We ran r2SCAN+rVV10 on a C atom (in C7H11HfO2; bonded to 3 H and C) of the adsorbed product of the step O-Hf(MeCp)2(OMe)* + H2O → O-Hf(MeCp)(OH)(OMe)* + MeCpH (earlier: Hf(MeCp)2Me(OMe) binds at O-H and loses Me as CH4) on α-cristobalite SiO2(101) with 4.9 single silanols per nm² (coverage 0.61 per nm²) (remark: the product may have lower forms) and found that its C–H bond length is 1.09 Å, its C-C bond distance is 1.49 Å and its vertical position with respect to the top non-H surface atom prior to adsorption is 1.9 Å.